DFT results

- TaVMoRu (space group No. 99), Ti_{Mo}, substituted fraction x = 1/8: GGA-PBEsol density of states within about 0.4 eV of the Fermi level 0.662 states/eV per atom
- Fr2CuF6 (space group Fm-3m), Cl substituting for F, 1 in 24: r2SCAN+rVV10 (remark: doubtful: the cells may differ in a second way, such as a distortion that only some of them made, so their differences needn't come from the stated change) density of states within about 0.4 eV of the Fermi level 0.235 states/eV per atom
- HfZr2Ni3Ga3 (space group No. 38): PET-OMat-S (machine-learned potential) volume 15.7 Å³ per atom
- Ni3Sb (space group No. 139): PET-OMat-S (machine-learned potential) energy of formation -0.14 eV per atom [measured: Ni3Sb (δ, Pmmn): formation enthalpy = -75.3 kJ/mol, or -0.195 eV/atom]
- GeSe2 (space group No. 12), P_{Se}, substituted fraction x = 1/24: r²SCAN calculated widest gap near the Fermi level 0.955 eV, calculated gap between filled and empty levels 0.955 eV [measured: undoped GeSe2 (amorphous): optical gap = 2.2 eV (optical absorption)]
- SrZnGa (space group No. 194), Ag_{Zn}, substituted fraction x = 1/8: GGA-PBEsol density of states within about 0.4 eV of the Fermi level 0.655 states/eV per atom
- Pd8GaGe2 (space group Immm), (001) surface, 17.4 Å film: r²SCAN work function 4.86 eV
- MnRhTe, (110) film, approximately 11 Å thick, indexed in the ordered unit cell, with Fe on the outermost Mn sites: r²SCAN work function 4.32 eV
- In2SeS (100) surface (space group No. 31), 10.1 Å thick: HISS+SOC calculated smallest direct gap 2.177 eV
- Ta3V8Au (space group No. 156): HSE06 elastic constant C33 320.6 GPa, elastic constant C44 64.59 GPa, Poisson's ratio (Hill average) 0.351
- FeCo5 (110) surface (space group No. 123), 3.5 Å thick: vdW-DF-C09 (remark: doubtful: it includes the strain energy of another functional's geometry) surface energy 3.40 J/m²
- La6IrCoPt2 (space group No. 146), neutral Pt_{i}, 30-atom host supercell: AM05 density of states within about 0.4 eV of the Fermi level 0.760 states/eV per atom
- TaS4 (space group C2/c), Se substituting for S (site 4 of 4), 1 in 32: LDA (remark: doubtful: it includes the strain energy of another functional's geometry) substitution energy 0.65 eV
- Y2ScAlO6 (space group No. 12), Cl_{O} (3-fold site), substituted fraction x = 1/36: HSE06 lattice constant a 9.404 Å, lattice constant b 5.382 Å, lattice constant c 5.428 Å, mean distance from the doped site to its 3 nearest neighbours 2.468 Å, change in volume per atom 2.285 %
- RhNi2Te6 (space group No. 162): r²SCAN lattice constant a 6.773 Å, lattice constant c 5.477 Å, density 7.524 g/cm³, mean distance to the nearest neighbour 2.588 Å, shortest distance between two atoms 2.580 Å
- Mg7CuO8 (space group No. 123), neutral Vac_{Mg} (site 3 of 4), 32-atom host supercell: GGA-PBEsol (remark: doubtful: a missing or small moment may come from starting with too little spin, or none) density of states within about 0.4 eV of the Fermi level 0.231 states/eV per atom
- Li2WF6 (space group No. 162): LDA density of states within about 0.4 eV of the Fermi level 0.892 states/eV per atom
- NiRu2Cu2Al5 (space group No. 8): HSE06 energy of formation -0.42 eV per atom
- MgPdGa (100) surface (space group No. 62), 5.8 Å thick: GGA-PBEsol work function 3.69 eV
- As2Se3 (space group No. 12): PBEsol+D3 calculated smallest direct gap 0.579 eV [measured: As2Se3 (phase not stated): smallest direct gap = 2.2 eV (single crystal, optical absorption and photoconduction)]
- Pd8InAl2 (space group No. 12): r2SCAN+D3(BJ) density of states within about 0.4 eV of the Fermi level 0.372 states/eV per atom
- Mg3CdSeTe3 (space group No. 38): PET-OMAD-S+D3(BJ) (machine-learned potential) volume 30.6 Å³ per atom
- Ni2AgCuAl6 (space group No. 156): mBEEF density of states within about 0.2 eV of the Fermi level 0.194 states/eV per atom
- BaMnPtO6 (space group P312), (11-20) surface, 5.1 Å film: GGA-PBEsol net moment 0.11 μB per atom